Calculated properties

We ran PBE on Sn3C2Ge (P3m1) and found that its density of states within about 0.4 eV of the Fermi level is 0.164 states/eV per atom. When NbSiC2 (P3m1) is calculated with revTPSS, the density of states within about 0.4 eV of the Fermi level is 0.272 states/eV per atom. When Ti2C (Fd-3m) ((001) biaxial strain, ε_∥ = +1%, ε_⊥ = 0) is calculated with LDA, the density of states within about 0.4 eV of the Fermi level is 0.529 states/eV per atom. We ran PBE on ScTaInC (P-3m1) (P3m1 ordered phase, 0% dissimilar pairs) and found that its density of states within about 0.4 eV of the Fermi level is 0.403 states/eV per atom. When Re2S3Te (Imm2) (on the lattice of W2S3Te) is calculated with optB88-vdW, the density of states within about 0.4 eV of the Fermi level is 0.588 states/eV per atom. When Ge4Si5C3 (P3m1) is calculated with SCAN (remark: doubtful), the density of states within about 0.4 eV of the Fermi level is 0.122 states/eV per atom. When V2STe3 (P-3m1) (using the Mo2STe3 cell parameters) is calculated with rev-vdW-DF2, the density of states within about 0.4 eV of the Fermi level is 0.691 states/eV per atom, the spin polarisation near the Fermi level is -14.23 % and the largest spin moment on one atom is 0.769 μB. We ran RPBE on Ir5Sn7 (I4mm) (remark: doubtful) and found that its density of states within about 0.4 eV of the Fermi level is 0.366 states/eV per atom. We ran RPBE on TiNb3O8 (Immm) (biaxial ε_∥ = -1%, (001) plane) and found that its density of states within about 0.4 eV of the Fermi level is 0.392 states/eV per atom. We ran PBEsol on CdNi2O4 (Fd-3m) (biaxial ε_∥ = -1.5%, (110) plane) and found that its density of states within about 0.4 eV of the Fermi level is 0.545 states/eV per atom, its spin polarisation near the Fermi level is 68.85 %, its largest spin moment on one atom is 0.730 μB, its energy relative to the unstrained cell is 3.305 meV/atom and its mean in-plane stress, positive in tension is -3.130 GPa. We ran WC on Cd6S3Se2Te (P4/mmm) (external pressure of 4 GPa) (remark: doubtful) and found that its density of states within about 0.4 eV of the Fermi level is 0.159 states/eV per atom. We ran MS2 on RuMn3O8 (Pm) (uniaxial strain ∥ [100]: +0.8%) (remark: not the ground state) and found that its density of states within about 0.4 eV of the Fermi level is 0.172 states/eV per atom, its spin polarisation near the Fermi level is -1.80 % and its largest spin moment on one atom is 2.710 μB. We ran r2SCAN+D3(BJ) on WHf2TiS5Se3 (Pm) and found that its density of states within about 0.4 eV of the Fermi level is 0.329 states/eV per atom. When FeCo3S8 (R-3) is calculated with WC, the density of states within about 0.4 eV of the Fermi level is 0.537 states/eV per atom, the spin polarisation near the Fermi level is 33.41 % and the largest spin moment on one atom is 0.619 μB. When VPtS2Se2 (P-3m1) (biaxial ε_∥ = -0.8%, (0001) plane) is calculated with PBE+D3(BJ), the density of states within about 0.4 eV of the Fermi level is 0.462 states/eV per atom, the spin polarisation near the Fermi level is 60.33 %, the largest spin moment on one atom is 1.248 μB, the energy relative to the unstrained cell is 0.755 meV/atom and the mean in-plane stress, positive in tension is -0.937 GPa. We ran rSCAN on HfNbN2 (P-1) and found that its density of states within about 0.4 eV of the Fermi level is 0.230 states/eV per atom.